Computed values

At the DFT (PBEsol) level, Y-doped zinc-blende Zn0.67Mg0.33O (12.5% of cation sites) with 6.25% compensating cation vacancies (relaxed lattice parameters and positions (zero stress), one Zn23Mg16Y6O48 SQS, no configurational averaging) (remark: not checked against measurements) shows an energy relative to the wurtzite phase of 31.0 meV per formula unit. At the DFT (PBEsol) level, rock salt GaN with Cr on 4.17% of the cation sites (stress-free, one quasi-random Ga46Cr2N48 cell) (remark: the same calculation in r2SCAN+rVV10 missed its lab check) shows an energy relative to the wurtzite phase of 759.6 meV per formula unit. According to HSE06 on r2SCAN+rVV10 geometries, zinc-blende-type AlN alloyed with Mg and W at cation fractions of 37.5% and 12.5%, respectively (relaxed lattice parameters and positions (zero stress), one Al24Mg18W6N48 SQS, no configurational averaging) (remark: not checked against measurements) has an energy relative to the wurtzite phase of 3.5 meV per formula unit. According to DFT-LDA, co-substituted layered hexagonal Al0.75Sc0.25N (no buckling allowed) with Si at a cation fraction of 8.33% and C at an anion fraction of 8.33% (relaxed lattice parameters and positions (zero stress), one Al32Sc12Si4C4N44 SQS, no configurational averaging) (remark: not checked against measurements) has an energy relative to the wurtzite phase of 120.5 meV per formula unit. At the HSE06 on r2SCAN+rVV10 geometries level, Mg/V co-doped rocksalt AlN with 8.33% Mg and 4.17% V on the cation sites (relaxed lattice parameters and positions (zero stress), one Al42Mg4V2N48 SQS, no configurational averaging) (remark: the same calculation in r2SCAN+rVV10 missed its lab check) shows an energy relative to the wurtzite phase of 264.3 meV per formula unit. According to HSE06 on r2SCAN+rVV10 geometries, planar-constrained hexagonal h-BeO with 25% of the cations replaced by Mg (relaxed lattice parameters and positions (zero stress), one Be36Mg12O48 SQS, no configurational averaging) (remark: not checked against measurements) has an energy relative to the wurtzite phase of 228.4 meV per formula unit. According to DFT-LDA, planar-constrained hexagonal h-Zn0.67Mg0.33O doped with Zr on 4.17% of cation sites and charge-balanced by 4.17% cation vacancies (relaxed lattice parameters and positions (zero stress), one Zn28Mg16Zr2O48 SQS, no configurational averaging) (remark: not checked against measurements) has an energy relative to the wurtzite phase of 19.2 meV per formula unit. At the r2SCAN+rVV10 level, zinc-blende-type AlN alloyed with Mg and Hf at cation fractions of 12.5% and 12.5%, respectively (relaxed lattice parameters and positions (zero stress), one Al36Mg6Hf6N48 SQS, no configurational averaging) (remark: not checked against measurements) shows an energy relative to the wurtzite phase of 37.5 meV per formula unit.